Computed values

r2SCAN run on InAl2As3 (Imm2), -2.4% biaxial strain in the (001) plane finished: minimum optical phonon frequency ω_min at the Γ point (imaginary modes negative) = 68.03 cm-1, κ_l,avg (300 K) = 26.34 W/(m K), direction-averaged lattice contribution to the thermal conductivity at room temperature with every element isotopically pure = 26.39 W/(m K)